SevenNet-0 (machine-learned potential) predicts that a neutral Rh vacancy (site 1 of 2) in IrRh4Al5 (P4/mmm, #123) (40-atom cell, from the pure elements) has an E_f of 2.0 eV.